Calculated properties

PBEsol run on orthorhombic niobium tungsten telluride NbWTe4 (Pmn21, #31) finished: lattice parameter along the a axis = 3.491 Å, length of lattice vector b = 6.463 Å, lattice parameter c = 13.29 Å, ρ = 8.719 g cm⁻³, mean NN distance = 2.744 Å, average nearest-neighbor distance around Nb (CN = 8) = 2.823 Å